Computed values

With GGA-PBEsol, we obtain for Mn replacing Al at the coincidence interface between Al3Sc(111) and Ti(0001) (0.87 nm² of interface per solute atom, supercell with 1:4 surface cells, rotation angle 0°, in-plane strains in Ti of -1.6% and -1.6%) (remark: not checked against measurements; an idealized interface, with no sites tried inside the Ti) a min E_seg vs. substitutional solute in bulk Al3Sc (E_seg < 0: segregation favored) of 0.16 eV. Calculations on Mo substituting for Al at the Σ5 (310)[001] symmetric tilt grain boundary in L1_2-Al3Sc (solute swapped for an Al atom 1.9 Å from the plane of the boundary, one per 1.06 nm² of boundary area) with r²SCAN (remark: not checked against measurements) yield a segregation energy E_seg (zero: solute substituting in bulk Al3Sc, negative: bound) of -0.41 eV.